the gas-phase reaction In(iPr-amd)3 + H2O → In(OH)(iPr-amd)2 + HiPr-amd (iPr-amd: N,N'-diisopropylacetamidinato) was studied in ωB97M-V//PBE0-D3(BJ) (remark: not checked against measurements), where its free energy change ΔG for the reaction at 500 K, 1 bar equals 6 kJ mol⁻¹ and its free energy change ΔG for the reaction at 700 K, 1 bar equals -13 kJ mol⁻¹.